Crystal  Space group  Method  Total-energy difference E − E_Pmm2 [meV atom⁻¹]
Nb2O5  Pbam, #55  DFT-PBEsol  33.14